Calculated properties

[r2SCAN meta-GGA] NaMgP in P4/nmm: net moment = 0.00 μB per atom
[r2SCAN meta-GGA] BaIr2O6 in P-31m, trigonal: net moment = 0.00 μB per atom